Computed values

bixbyite In2O3 (Ia-3, #206), (Ti_In–O_i) defect complex, charge 0, spin 1/2, on the In site with 6 O at a mean 2.19 Å, about C1 symmetry, nucleus: Ti with 7 O at 1.85 to 2.23 Å, part of the defect, 1.85 Å from the atom with the most spin / HSE06 (remark: this charge is never the stable one) / site spin magnetisation (Voronoi-cell integration): -0.046 electrons / net s-electron spin within the atom's projector augmented-wave sphere: -0.002 electrons / spin-up minus spin-down p occupation in the atom's PAW sphere: -0.003 electrons / d contribution to the site's PAW-sphere spin magnetisation: -0.046 electrons